DFT results

ordered Ba₀.₅Ca₀.₅AuSb in P3̄m1, neutral Au vacancy (V_Au), vs. pure elements, 24 atoms/cell
functional: PET-MAD-S 1.6 (machine-learned potential)
energy of formation: 0.93 eV

ordered Ba₀.₅Ca₀.₅N₂ in C2, neutral Ca self-interstitial (Caᵢ), vs. pure elements, 24 atoms/cell
functional: OFR2
remark: doubtful: it includes the strain energy of another functional's geometry
energy of formation: 2.20 eV